With PBEsol, we obtain for InSc2AlO6 [Cm, No. 8] (remark: doubtful: the cell and its end members may not have kept one structure) a ΔH_mix relative to InSc3O6 (Cm) and InAl3O6 (Cm) of 32.50 meV atom⁻¹.